First-principles data

Compound; Symmetry; Case; Theory; Theoretical energy gap [eV]
ordered W0.5Mo0.5O3; -; 2D sheet; HSEsol; 2.48
tetragonal ordered Ba0.5Sr0.5HfO3; P4/mmm, tetragonal; ε_[010] = -2%, uniaxial; HSE06; 5.08
trigonal gallium aluminum nitride (Ga5AlN6); P31m, trigonal; -; HSE06@PBE; 3.60
Ge2SiN4; Pm; +1% biaxial strain in the (001) plane; PBEsol; 2.75